DFT results

amorphous gallium zinc oxide with an atomic Ga:Zn ratio of 1:1, Ga atom (neighbours O at 1.81, 1.81, 1.85 and 1.91 Å; nearest metal Ga at 2.96 Å; 4.61 Å from the defect) at an O vacancy (charge +1; the missing O was bonded to 1 Ga and 2 Zn; nearest metals Ga at 1.6 Å, Zn at 1.6 Å, Zn at 2.5 Å, Ga at 3.3 Å and Ga at 3.3 Å) | LAK on r2SCAN geometries (remark: a learned potential made the glass; this form is never the stable one in HSE06) | net s spin on the atom (in its PAW sphere) 0.003 electrons | net p spin on the atom (in its PAW sphere) 0.005 electrons | net d spin on the atom (in its PAW sphere) 0.002 electrons
amorphous In-Ga oxide (In:Ga = 1:1), O atom (neighbours Ga at 1.87 Å (which has 3 O), In at 2.26 Å (6 O), In at 2.27 Å (6 O), In at 2.39 Å (6 O); 2.6 Å from the defect) at an O vacancy (charge +1; the missing O was bonded to 1 In and 2 Ga; nearest metals Ga at 1.9 Å, Ga at 2.0 Å, In at 2.5 Å, In at 2.9 Å and Ga at 3.2 Å) | LAK on r2SCAN geometries (remark: a learned potential made the glass; it may ionize in a larger cell; this form is never the stable one in HSE06) | net s spin on the atom (in its PAW sphere) 0.009 electrons | net p spin on the atom (in its PAW sphere) 0.057 electrons
amorphous In-Ga oxide (In:Ga = 3:1), In atom (neighbours O at 2.06, 2.09, 2.09 and 2.10 Å; nearest metal Ga at 3.18 Å; 2.3 Å from the defect) at an O vacancy (charge +1; the missing O was bonded to 4 In; nearest metals In at 2.0 Å, In at 2.3 Å, In at 2.6 Å, In at 3.4 Å and In at 3.9 Å) | r2SCAN (remark: a learned potential made the glass; it may ionize in a larger cell; this form is never the stable one in HSE06) | net s spin on the atom (in its PAW sphere) 0.019 electrons | net p spin on the atom (in its PAW sphere) 0.013 electrons | net d spin on the atom (in its PAW sphere) 0.006 electrons
amorphous In-Ga-Zn oxide (In:Ga:Zn = 3:1:1), In atom (neighbours O at 2.10, 2.18, 2.18, 2.22, 2.25 and 2.34 Å; nearest metal Zn at 2.98 Å; 3.66 Å from the defect) at interstitial H (charge 0; as H on metal; nearest metals Zn at 1.7 Å, In at 1.9 Å, In at 3.4 Å, In at 3.5 Å and Zn at 3.6 Å) | LAK on r2SCAN geometries (remark: a learned potential made the glass; the structure isn't a minimum in HSE06; this form is never the stable one in HSE06) | net s spin on the atom (in its PAW sphere) -0.002 electrons | net p spin on the atom (in its PAW sphere) -0.002 electrons | net d spin on the atom (in its PAW sphere) 0.001 electrons
a-InGaZnO4 model prepared by cooling at 3 K/ps, Ga atom (neighbours O at 1.81, 1.85 and 1.88 Å; nearest metal Ga at 2.55 Å; 1.89 Å from the defect) with the most spin in its sphere at an O vacancy (charge +1; the missing O was bonded to 3 Ga; nearest metals Ga at 1.9 Å, Ga at 1.9 Å, Ga at 2.2 Å, Ga at 2.9 Å and Zn at 3.4 Å) | HSE06 on r2SCAN geometries (remark: a learned potential made the glass; this form is never the stable one in HSE06) | net s spin on the atom (in its PAW sphere) 0.077 electrons | net p spin on the atom (in its PAW sphere) 0.125 electrons | net d spin on the atom (in its PAW sphere) 0.017 electrons
amorphous indium gallium oxide with an atomic In:Ga ratio of 1:2, H atom (neighbours Ga at 1.55 Å (which has 3 O); nearest O at 2.81 and 2.82 Å) at an O vacancy holding two H (charge +1; as two H on metals; the missing O was bonded to 1 In and 2 Ga; nearest metals Ga at 1.8 Å, In at 2.4 Å, In at 3.1 Å, Ga at 3.3 Å and Ga at 3.4 Å) | HSE06 on r2SCAN geometries (remark: a learned potential made the glass; this form is never the stable one in HSE06) | net s spin on the atom (in its PAW sphere) 0.005 electrons
amorphous In-Ga-Zn oxide (In:Ga:Zn = 1:4:1), Zn atom (neighbours O at 1.92, 1.98, 2.02 and 2.04 Å; nearest metal Ga at 2.89 Å; 4.64 Å from the defect) at an O vacancy holding two H (charge +1; as H2; the missing O was bonded to 3 Ga; nearest metals Ga at 1.9 Å, Ga at 2.4 Å, Ga at 2.8 Å, Ga at 3.0 Å and Ga at 3.2 Å) | r2SCAN (remark: a learned potential made the glass; this form is never the stable one in HSE06) | net s spin on the atom (in its PAW sphere) 0.002 electrons | net p spin on the atom (in its PAW sphere) 0.001 electrons | net d spin on the atom (in its PAW sphere) 0.001 electrons
amorphous 1:3:2 indium-gallium-zinc oxide, Zn atom (neighbours O at 1.90, 1.96, 1.98 and 2.05 Å; nearest metal Zn at 2.84 Å; 4.66 Å from the defect) at interstitial H (charge 0; as H on metal; nearest metals Zn at 1.6 Å, In at 2.2 Å, Ga at 2.5 Å, Ga at 3.1 Å and Ga at 3.2 Å) | HSE06 on r2SCAN geometries (remark: a learned potential made the glass; the structure isn't a minimum in HSE06; this form is never the stable one in HSE06) | net s spin on the atom (in its PAW sphere) -0.004 electrons | net p spin on the atom (in its PAW sphere) -0.003 electrons | net d spin on the atom (in its PAW sphere) 0.021 electrons